r2SCAN+rVV10 predicts that ThY2RbSb2Te2 in R-3m, No. 166 has a calculated density of 6.13 g cm⁻³, a formation energy with respect to competing phases of 14 meV/atom, a cohesive energy of 4.75 eV atom⁻¹ and a total density of states (TDOS) at EF of 0.23 per eV per atom.